Computed values

At the DFT-PBE level, a neutral Pbᵢ center in Pb₂Si₃C₅ (No. 5) (30 atoms per supercell, pure elements as reference) shows a formation enthalpy of 9.00 eV. According to DFT-r2SCAN, a neutral In vacancy in Hf2InC MAX phase (P63/mmc) (32-atom cell, from the pure elements) has a formation enthalpy of 3.06 eV. At the DFT-PBEsol level, a neutral V_Te center in a sheet of ordered AlTe₀.₅Se₀.₅ (36 atoms per supercell, pure elements as reference) shows a formation enthalpy of 1.86 eV. At the PET-OMAD-S (machine-learned potential) level, a neutral Si-on-C antisite (4-fold site) in TaSiC2 (P63mc) (32-atom cell, from the pure elements) shows a formation enthalpy of 2.68 eV. At the DFT (LDA) level, a neutral F interstitial in InGaO3 (P63/mmc) (30-atom cell, from the pure elements) (remark: doubtful: it includes the strain energy of another functional's geometry) shows a formation enthalpy of -0.34 eV. According to MACE-MPA-0 (machine-learned potential), a neutral Oᵢ center in wurtzite MgO (No. 186) (48-atom simulation cell, O-rich chemical potentials) has a formation enthalpy of 1.04 eV. At the DFT-PBE level, a neutral V_N center (site 8 of 8) in ZrSi₂N₄ (No. 6) (28 atoms per supercell, pure elements as reference) shows a formation enthalpy of 3.20 eV. At the PET-OMat-S (machine-learned potential) level, a neutral Ga vacancy (site 1 of 2) in Ga2Al3P4As (Cm) (30-atom cell, from the pure elements) shows a formation enthalpy of 4.60 eV. According to DFT-PBE, a neutral V_Nb center in YNbSi₄ (No. 38) (30 atoms per supercell, pure elements as reference) (remark: doubtful: it includes the strain energy of another functional's geometry) has a formation enthalpy of 2.55 eV. At the PET-OMAD-S (machine-learned potential) level, a neutral Ta_Hf center in HfTa₂C₃ (No. 139) (30 atoms per supercell, pure elements as reference) shows a formation enthalpy of 0.70 eV. At the DFT-r2SCAN level, a neutral V_Al center (site 1 of 4) in ordered Ga₀.₅Al₀.₅As (No. 156) (48 atoms per supercell, pure elements as reference) shows a formation enthalpy of 4.34 eV. According to PET-OMAD-S (machine-learned potential), a neutral Seᵢ center in Nb₂Se₃ (No. 2) (30-atom simulation cell, Se-rich chemical potentials) has a formation enthalpy of 2.86 eV.